With r2SCAN+rVV10//rev-vdW-DF2, we obtain for the splitting of adsorbed SiI2N(C(CH3)(NCH3))(CH3) into surface-bound SiI2 and N,N'-dimethylacetamidinate fragments on the NiSi(111) face terminated by both nickel and silicon (Me-amd: N,N'-dimethylacetamidinate) (remark: the same calculation in rev-vdW-DF2 missed its lab check; only an estimate, as no saddle converged) a forward activation barrier from the adsorbed reactant of 0.56 eV. Calculations on an As dangling bond (backed by three Ga) with added H near the interface of HfO2 on GaAs(110) (0.9 Å into the GaAs from interface 1, the upper (110) face of GaAs against HfO2) with HSE (remark: one site in one model; a lower structure may be missing; not checked against measurements) yield a binding energy (positive if bound) relative to interstitial H 6.4 Å into the GaAs (Fermi level at the VBM of GaAs) of 0.95 eV, a binding energy (positive if bound) relative to interstitial H 6.4 Å into the GaAs (Fermi level at mid-gap of GaAs) of 0.95 eV and a binding energy (positive if bound) relative to interstitial H 6.4 Å into the GaAs (Fermi level at the CBM of GaAs) of -0.06 eV. Calculations on the gas-phase reaction SbI3 + HF → SbFI2 + HI with r2SCAN-D4//PBE0-D3(BJ) (remark: not checked against measurements; the barrier from the reactants' complex may be much higher) yield a ΔH‡ (298 K), one step, relative to separated reactants of 49.1 kJ/mol. Calculations on an isolated pair of neutral He and Li atoms (lowest electronic state found, relative to the separate atoms) with scalar-relativistic PBE0 (remark: not checked against measurements) yield an energy relative to the separated atoms at R = 0.6 Å of 22.52 eV, an energy relative to the separated atoms at R = 0.7 Å of 13.91 eV, an energy relative to the separated atoms at R = 0.8 Å of 8.621 eV, an energy relative to the separated atoms at R = 0.9 Å of 5.369 eV, an energy relative to the separated atoms at R = 1 Å of 3.376 eV and an energy relative to the separated atoms at R = 1.1 Å of 2.159 eV. With ωB97M-V//ωB97X-D3(BJ), we obtain for gaseous Mo(OH)2F2 a 2S+1 (ground state) of 3. With LAK on r2SCAN geometries, we obtain for an O atom (bonded to 1 In, 1 Ga and 1 Zn; to 1 In, 1 Ga and 2 Zn without the defect; 2.89 Å from the defect) at interstitial H (charge +1; as a hydroxyl; nearest metals Ga at 2.5 Å, In at 2.7 Å, In at 2.7 Å, In at 2.8 Å and Zn at 3.1 Å) in a-InGaZnO4 at a low density of 5.53 g/cm³ (remark: such values missed their lab check; a learned potential made the glass) a C_Q(¹⁷O) of 3.60 MHz. Calculations on the post-reaction complex of the ligand exchange Nb(CH3)3Cl2 + Al(CH3)3 → Nb(CH3)4Cl + Al(CH3)2Cl in the gas phase (singlet) with ωB97X-D3(BJ) yield a ΔS(298 K, 1 bar) relative to separated reactants of -195.4 J/(mol K), a chlorine–aluminum interatomic distance for the additional bond joining the reactants of 2.27 Å, a Cl-Al MBO (additional reactant–reactant bond) of 0.63 and a Hirshfeld group charge Q of the atoms originating from the first reactant of 0.11 e. With a mean-field microkinetic model on rev-vdW-DF2 (worse than guessing on published processes), we obtain for thermal ALD of Ru on Ru(0001) from Ru(MeCp)2, then O2, then CH3OH (doses: 10 Pa for 2 s then 100 Pa for 10 s then 100 Pa for 10 s, with 5 s purges) (remark: this model missed its lab check; the model has no sink for the precursor's carbon, so any that stays limits growth; self-limited growth) a net Ru deposition per ALD cycle at 200 °C of 0.32 atoms/nm², a net Ru deposition per ALD cycle at 300 °C of 1.4 atoms/nm² and a net Ru deposition per ALD cycle at 400 °C of 0.90 atoms/nm².